Computed values

PBEsol with the dimer method gives an atom of aluminum dislodged from its site in a GaP lattice held at +1.7% strain an Ea (return) of 0.498 eV.